Computed values

| formula | system | method | remark | thermodynamic transition level (+1/0) with respect to the valence band maximum of orthorhombic HfO$_{2}$ [eV] | thermodynamic transition level (0/-1) with respect to the valence band maximum of orthorhombic HfO$_{2}$ [eV] |
|---|---|---|---|---|---|
| O vacancy plus Cl close to the interface between orthorhombic-phase HfO$_{2}$(100) and amorphous SiO$_{2}$ | in o-HfO$_{2}$, 0.7 Å away from interface 1 | HISS | one site in one model; a metastable level in HSE06; the same calculation in HSE06 missed its lab check | 6.37 | 6.19 |